Computed values

Hf2TiSnC4 (space group P3m1) / WC / volume: 15 Å³ per atom